Crystal	Space group	Method	C46 [GPa]
Ca4Mg3Ir2	C2/m	DFT (r2SCAN)	-4.1